crystal, system, functional, remark, O 1s XPS binding energy shift (initial-state approximation) referenced to the mean of all O sites in the defect-free film [eV], change in the atom's initial-state O 1s binding energy on introducing the defect [eV]
low-density a-InGaZnO₄ model with ρ = 5.24 g·cm⁻³, "O atom (bonded to 4 In; 3.60 Å from the defect) at an O vacancy (charge +2; the missing O was bonded to 1 In and 2 Ga; nearest metals Ga at 1.9 Å, Ga at 2.2 Å, In at 2.7 Å, Ga at 3.2 Å and Zn at 3.5 Å)", DFT-r2SCAN, "not checked against measurements; a learned potential made the glass; without the cell's charged background, about 0.2 eV higher per unit of positive charge; with the core hole its sign may differ", 0.72, -0.04